Simulation summary

dissociative electron attachment to gas-phase OsBr producing Os⁻ and Br; ωB97M-V//ωB97X-D3(BJ) (remark: not checked against measurements; includes a large, rough spin-orbit shift); thermochemical reaction threshold ΔE(0 K) 2.14 eV
dissociative electron ionisation of an isolated CF₃CHFCHF₂ molecule into CF₃CHFCHF⁺, atomic fluorine and 2 outgoing electrons, parent molecule: 1,1,1,2,3,3-hexafluoropropane; PBE0-D3(BJ)//ωB97X-D3(BJ); thermochemical reaction threshold ΔE(0 K) 13.83 eV
gas-phase dissociative electron attachment e⁻ + Si(nPr)Cl3 → SiCl3 + nPr⁻; PBE0-D3(BJ)//ωB97X-D3(BJ) (remark: not checked against measurements); thermochemical reaction threshold ΔE(0 K) 3.91 eV
dissociative attachment process e + CHClBr₂ → H⁻ + CClBr₂ in the gas phase; r2SCAN-D4//ωB97X-D3(BJ) (remark: not checked against measurements); thermochemical reaction threshold ΔE(0 K) 3.03 eV
gas-phase ion-pair dissociation e⁻ + VOBr₃ → VBr₃⁺ + O⁻ + e⁻; CCSD(T)//ωB97X-D3(BJ) (remark: not checked against measurements; some of this molecule's thresholds have a large triples correction); thermochemical reaction threshold ΔE(0 K) 13.36 eV
dissociative attachment of a free electron to SnHI (gas phase, products SnH⁻ and I); ωB97M-V//ωB97X-D3(BJ) (remark: not checked against measurements); thermochemical reaction threshold ΔE(0 K) 1.50 eV
gas-phase dissociative electron attachment e⁻ + ScH(vinyl)2 → Sc(vinyl)2 + H⁻; PBE0-D3(BJ)//ωB97X-D3(BJ) (remark: not checked against measurements); thermochemical reaction threshold ΔE(0 K) 2.46 eV
gas-phase dissociative ionization e⁻ + Te(tBu)F → Te(tBu)⁺ + F + 2 e⁻; r2SCAN-D4//ωB97X-D3(BJ) (remark: not checked against measurements); thermochemical reaction threshold ΔE(0 K) 11.49 eV
gas-phase dissociative electron attachment e⁻ + TeH(iPr) → Te(iPr)⁻ + H; ωB97M-V//ωB97X-D3(BJ) (remark: not checked against measurements); thermochemical reaction threshold ΔE(0 K) 0.96 eV
the gas-phase dissociative electron attachment e⁻ + ZnCl2(CO) → ZnCl(CO) + Cl⁻; B2GP-PLYP-D3(BJ)//ωB97X-D3(BJ) (remark: not checked against measurements; a ligand is only loosely held, with no true bond); thermochemical reaction threshold ΔE(0 K) 0.90 eV
gas-phase dissociative ionization e⁻ + GaMe2(vinyl) → GaMe2 + C2H3⁺ + 2 e⁻; r2SCAN-D4//ωB97X-D3(BJ) (remark: not checked against measurements); thermochemical reaction threshold ΔE(0 K) 12.10 eV
dissociative electron ionisation of an isolated Mo(O₂CH)₂ molecule into Mo(O₂CH)⁺, neutral O₂CH and 2 outgoing electrons; CCSD(T)//ωB97X-D3(BJ) (remark: not checked against measurements); thermochemical reaction threshold ΔE(0 K) 12.42 eV
gas-phase dissociative electron attachment e⁻ + Hf(OMe)3(SMe) → Hf(OMe)3⁻ + SMe; B2GP-PLYP-D3(BJ)//ωB97X-D3(BJ) (remark: not checked against measurements); thermochemical reaction threshold ΔE(0 K) 3.57 eV
the gas-phase dissociative electron attachment e⁻ + IrF2Cl → IrFCl + F⁻; ωB97M-V//ωB97X-D3(BJ) (remark: not checked against measurements); thermochemical reaction threshold ΔE(0 K) -0.08 eV
gas-phase EI fragmentation WH₃ + e⁻ → [WH₂]⁺ (rearrangement ion) + H + 2e⁻; B2GP-PLYP-D3(BJ)//ωB97X-D3(BJ) (remark: not checked against measurements); thermochemical reaction threshold ΔE(0 K) 11.12 eV
gas-phase ion-pair formation e⁻ + Zr(OtBu)3 → Zr(OtBu)2⁺ + OtBu⁻ + e⁻; B2GP-PLYP-D3(BJ)//ωB97X-D3(BJ) (remark: not checked against measurements); thermochemical reaction threshold ΔE(0 K) 8.99 eV
the gas-phase dissociative electron attachment e⁻ + SnH3(CF3) → SnH2(CF3)⁻ + H; r2SCAN-D4//ωB97X-D3(BJ) (remark: not checked against measurements); thermochemical reaction threshold ΔE(0 K) 0.55 eV
gas-phase dissociative electron attachment e⁻ + InEt → In⁻ + C2H5; r2SCAN-D4//ωB97X-D3(BJ) (remark: not checked against measurements; an atom's spin-orbit lowering may be too small); thermochemical reaction threshold ΔE(0 K) 1.27 eV
dissociative electron capture by As(SH)₂ in the gas phase giving As(SH) + SH⁻; r2SCAN-D4//ωB97X-D3(BJ) (remark: not checked against measurements); thermochemical reaction threshold ΔE(0 K) 0.35 eV
gas-phase dissociative electron attachment e⁻ + HfCl2(OEt) → HfCl(OEt)⁻ + Cl; PBE0-D3(BJ)//ωB97X-D3(BJ) (remark: not checked against measurements); thermochemical reaction threshold ΔE(0 K) 4.48 eV
gas-phase ion-pair formation e⁻ + SiH3(NEtMe) → SiH2(NEtMe)⁺ + H⁻ + e⁻; PBE0-D3(BJ)//ωB97X-D3(BJ) (remark: not checked against measurements); thermochemical reaction threshold ΔE(0 K) 9.27 eV
gas-phase DEA reaction e⁻ + LuO → Lu + O⁻; r2SCAN-D4//ωB97X-D3(BJ) (remark: not checked against measurements; includes a large, rough spin-orbit shift; an atom's spin-orbit lowering may be too small); thermochemical reaction threshold ΔE(0 K) 5.62 eV
dissociative electron ionisation of an isolated Ir(CO)(NO) molecule into Ir(NO)⁺, neutral CO and 2 outgoing electrons; B2GP-PLYP-D3(BJ)//ωB97X-D3(BJ) (remark: not checked against measurements; includes a large, rough spin-orbit shift; spin-contaminated); thermochemical reaction threshold ΔE(0 K) 11.43 eV
the gas-phase dissociative electron attachment e⁻ + CH2SiH3 → SiH3CH + H⁻, parent molecule: silylmethyl radical; r2SCAN-D4//ωB97X-D3(BJ) (remark: not checked against measurements); thermochemical reaction threshold ΔE(0 K) 3.64 eV
the gas-phase dissociative ionization e⁻ + CH2I → CH2⁺ + I + 2 e⁻; r2SCAN-D4//ωB97X-D3(BJ) (remark: not checked against measurements); thermochemical reaction threshold ΔE(0 K) 13.37 eV
gas-phase dissociative ionization e⁻ + AlMe3(CO) → AlMe3⁺ + CO + 2 e⁻; ωB97M-V//ωB97X-D3(BJ) (remark: not checked against measurements); thermochemical reaction threshold ΔE(0 K) 9.16 eV
gas-phase dissociative electron attachment e⁻ + B(CH2tBu)Cl2 → B(CH2tBu)Cl + Cl⁻; PBE0-D3(BJ)//ωB97X-D3(BJ) (remark: not checked against measurements); thermochemical reaction threshold ΔE(0 K) 1.53 eV
gas-phase dissociative ionization e⁻ + ZnMe(OPh) → Zn(OPh)⁺ + CH3 + 2 e⁻; r2SCAN-D4//ωB97X-D3(BJ) (remark: not checked against measurements; a ground state's spin is unsure); thermochemical reaction threshold ΔE(0 K) 10.54 eV
gas-phase ion-pair formation e⁻ + BMe2(CH2tBu) → BMe2⁺ + CH2tBu⁻ + e⁻; ωB97M-V//ωB97X-D3(BJ) (remark: not checked against measurements); thermochemical reaction threshold ΔE(0 K) 10.07 eV
EI fragmentation InI + e⁻ → I⁺ + In + 2e⁻ in the gas phase; PBE0-D3(BJ)//ωB97X-D3(BJ) (remark: not checked against measurements); thermochemical reaction threshold ΔE(0 K) 13.60 eV
gas-phase dissociative electron attachment e⁻ + n-C4H10 → CH3CHCH2CH3⁻ + H, parent molecule: butane; r2SCAN-D4//ωB97X-D3(BJ) (remark: not checked against measurements); thermochemical reaction threshold ΔE(0 K) 4.21 eV
dissociative attachment process e + HfCl₃(OCH₂CF₃) → Cl⁻ + HfCl₂(OCH₂CF₃) in the gas phase; B2GP-PLYP-D3(BJ)//ωB97X-D3(BJ) (remark: not checked against measurements); thermochemical reaction threshold ΔE(0 K) 1.79 eV